Calculated properties

Formula, Space group, Functional, Calculated band gap [eV]
cesium sodium oxide Cs3NaO, P63/mmc, DD-r2SCANH with spin-orbit coupling, 0.8